DFT results

NiAs-type MgSe [No. 194], -0.75% equibiaxial strain in (0001) by r2SCAN → strain normal to the (0001) plane 0.281 %
hexagonal Mo₂WSe₂Te₄ [No. 187], -4.5% equibiaxial strain in (0001) by r²SCAN+rVV10 → strain normal to the (0001) plane 1.925 %
hexagonal GaTlSSe [No. 186], +2.4% equibiaxial strain in (0001) by rVV10 → strain normal to the (0001) plane -1.771 %
hexagonal Zr₂Hf [No. 191], -1.5% equibiaxial strain in (0001) by r2SCAN → strain normal to the (0001) plane 0.601 %
rhombohedral MgCN₂ [No. 166], +2% equibiaxial strain in (0001) by r2SCAN → strain normal to the (0001) plane -0.581 %
2H-WS₂ [No. 194], -2% equibiaxial strain in (0001) by r²SCAN+D3(BJ) → strain normal to the (0001) plane 0.748 %
trigonal Al₂NP [No. 156], +1% equibiaxial strain in (0001) by r2SCAN → strain normal to the (0001) plane -0.642 %
SnSi7 [P3m1], +2.4% biaxial strain in the (0001) plane by r2SCAN → strain normal to the (0001) plane -0.682 %
trigonal B₄N₃As [No. 156], +2.4% equibiaxial strain in (0001) by r2SCAN → strain normal to the (0001) plane -0.925 %
trigonal CaSrNI [No. 164], -0.5% equibiaxial strain in (0001) by r2SCAN → strain normal to the (0001) plane 0.249 %
trigonal SnGe₂ [No. 164], -1% equibiaxial strain in (0001) by r2SCAN → strain normal to the (0001) plane 0.398 %
trigonal ZnVCaF₆ [No. 149], +3.6% equibiaxial strain in (0001) by HSE06 → strain normal to the (0001) plane -5.296 %